First-principles data

Calculations on Pb3SnS2Te2 [Cm, monoclinic] with PBEsol yield an average volume per atom of 28.8 Å³ per atom.
Calculations on SnPbTe2 [P-6m2, hexagonal] (superlattice with 2/2 periodicity) with PBEsol yield an average volume per atom of 32.8 Å³ per atom.
With PBEsol, we obtain for LiMgIr4Sn4 [P21/m, monoclinic] (superlattice with 2/2 periodicity) an average volume per atom of 18.3 Å³ per atom.
With PBEsol, we obtain for TiSnO4 [P2/c, monoclinic] (superlattice with 1/1 periodicity) an average volume per atom of 11.1 Å³ per atom.
With r2SCAN, we obtain for antiperovskite AlY3C an average volume per atom of 23.4 Å³ per atom.
With HSE06, we obtain for Ti4Ni3Pt3 [Amm2] (1 + 1 superlattice) an average volume per atom of 14.2 Å³ per atom.
With r2SCAN, we obtain for Zn2HfSnO6 [R3, rhombohedral] (superlattice with 2/2 periodicity) an average volume per atom of 11.4 Å³ per atom.
Calculations on Po3AsP [P2/m] (1 + 1 superlattice) with r²SCAN+D3(BJ) yield an average volume per atom of 28.8 Å³ per atom.
Calculations on AgRuRh2Co2 [Pmm2, orthorhombic] (superlattice with 1/1 periodicity) with PET-OMat-S (machine-learned potential) yield an average volume per atom of 13.8 Å³ per atom.
Calculations on Hf2ZrScNb4 [Cmm2, orthorhombic] (superlattice with 1/1 periodicity) with HSE06 yield an average volume per atom of 20.5 Å³ per atom.
With MACE-MPA-0 (machine-learned potential), we obtain for MoCoIr2 [P4/mmm, tetragonal] an average volume per atom of 13.7 Å³ per atom.
With r2SCAN, we obtain for Nb2Cd3Ir3 [R-3m] (2 + 2 superlattice) an average volume per atom of 17.0 Å³ per atom.